r²SCAN+D3(BJ) predicts that a neutral arsenic vacancy (site 1 of 2) in trigonal Ga6PAs5 (P31m, #157) (36-atom cell, from the pure elements) (remark: doubtful) has a formation energy E_f of 3.5 eV.
r2SCAN meta-GGA predicts that a (10-10) film of Sc3Ru2NiSn3 (about 13 Å thick (on the ordered crystal's own axes)) has an E_vac − EF of 3.9 eV.
SG4 gives the monoclinic SrRhBi(010) surface (P21/m, #11) (9.0 Å film) an E_vac − EF of 3.7 eV.
DFT-LDA predicts that the monoclinic CuIn2Se3Cl(010) surface (Cm, #8) (8.2 Å film) has an ionization potential of 5.0 eV.
vdW-DF-cx gives orthorhombic Sc4TeSe (Cmcm, #63) a N(E) within ~0.4 eV of EF of 0.894 states/eV per atom.
r2SCAN meta-GGA predicts that the rhombohedral Sc4Zn3Al(11-20) surface (R-3m, #166) (11.7 Å film) has a surface energy γ of 1.5 J/m^2.
TM gives the orthorhombic perovskite YScO3(001) surface (10.8 Å film) an ionization potential of 5.6 eV.
r2SCAN meta-GGA predicts that monoclinic PtAg2 (P2/m, #10) has a cell volume per atom of 16 Å³ per atom.